Computed values

ZrS2 (space group I4_1/amd) | LDA (remark: doubtful: it includes the strain energy of another functional's geometry) | energy per atom referenced to the Fm-3m structure -88.92 meV per atom
Cu2Te (space group Imm2) | LDA | energy per atom referenced to the Fm-3m structure 32.48 meV per atom
Ba2ZrTiO6 (space group Fm-3m), started as R3m | r2SCAN+rVV10 (remark: doubtful: it includes the strain energy of another functional's geometry) | energy per atom referenced to the Fm-3m structure 0.02 meV per atom